First-principles data

Task: estimate the r2SCAN result for an O atom (neighbours In at 2.12 Å (which has 4 O), In at 2.19 Å (5 O), In at 2.26 Å (4 O), In at 2.46 Å (5 O); 2.33 Å from the defect) at an O vacancy (charge 0; the missing O was bonded to 4 In; nearest metals In at 1.5 Å, In at 2.1 Å, In at 2.2 Å, In at 2.6 Å and Zn at 3.7 Å) in amorphous In-Ga-Zn oxide (In:Ga:Zn = 5:1:6) (remark: such values missed their lab check; a learned potential made the glass).
Answer: ¹⁷O quadrupole coupling constant (C_Q) 3.16 MHz and quadrupole asymmetry parameter η 0.21

Q: What does HSE06 on r2SCAN geometries give for an O atom (bonded to 1 In and 2 Ga; to 2 In and 2 Ga without the defect; 2.56 Å from the defect) at an O vacancy holding two H (charge 0; as two H on metals; the missing O was bonded to 2 In, 1 Ga and 1 Zn; nearest metals Ga at 1.7 Å, Zn at 2.1 Å, In at 2.5 Å, In at 2.8 Å and Ga at 2.9 Å) in amorphous InGaZnO4 of low density (5.53 g/cm³) (remark: such values missed their lab check; a learned potential made the glass)?
A: The ¹⁷O quadrupole coupling constant (C_Q) is -3.12 MHz.

Q: What does LDA give for erbium-doped tetragonal ZrO2 (space group P42/nmc) with Er on 6.25% of its cation sites and compensating vacancies on 1.56% of its O sites (fully relaxed, single Zr30Er2O63 SQS) (remark: the same calculation in r2SCAN+rVV10 missed its lab check)?
A: The mean static k value at fixed strain is 35.8, the smallest eigenvalue of the static ε_r tensor at zero strain change is 23.2, the median principal value of the static relative permittivity tensor, constant strain is 40.7 and the largest principal static ε_r at constant strain is 43.4.

Task: estimate the PBEsol + Boltzmann transport with a constant relaxation time result for orthorhombic NiTaB in Cmcm (relaxed using the r2SCAN functional, c the shortest axis and b the longest) (remark: the same calculation in r2SCAN missed its lab check on Hall coefficients for a constant mean free path; a component's sign depends on the scattering that is assumed; so anisotropic that a polycrystal's value can lie far from the mean).
Answer: initial slope dρ_H/dB of the ordinary Hall resistivity for B ∥ a at 295 K (negative if electron-like) 2.56 ×10⁻¹⁰ m³/C, 295 K ordinary Hall coeff. (low field, B along b, − for electrons, + for holes) -0.366 ×10⁻¹⁰ m³/C, normal Hall coefficient at 295 K in a weak magnetic field parallel to c (negative for n-type conduction) -0.351 ×10⁻¹⁰ m³/C and orientation-averaged normal Hall coefficient at 295 K (low field, negative for n-type conduction) 0.614 ×10⁻¹⁰ m³/C